Calculated properties

Within r²SCAN, B2 Mg2 Rh5 V1(100) (P4/mbm, no. 127) is found to have a surface energy of 2.15 J/m2. Within r²SCAN, Ta3Al2C (P4132) is found to have a bulk modulus of 219 GPa. Within r²SCAN, the (100) surface of Zr6Co2N (C2/m) is found to have a work function of 3.83 eV. Co1 La1 N3 (P21/c, no. 14) was studied in r²SCAN (remark: the magnetic order is undecided), where its largest atomic moment equals 1.13 μB, its magnetisation equals 0.00 T and its lead of parallel spins over the best other order equals -2 meV per magnetic atom. The (001) surface of InAsS (Pnma) was studied in LDA, where its surface energy equals 0.18 J/m2. Within r²SCAN, Bi6 Mo1 O12 (R-3, no. 148) is found to have a volume of 15.4 Å³/atom. Cu1 Ga4 Zn1 (P4/mmm, no. 123) was studied in r²SCAN, where its formation energy equals 0.00 eV/atom. Within r²SCAN, Co9 Ho1 Mg2(11-26) (R-3m, no. 166) is found to have a surface energy of 1.93 J/m2.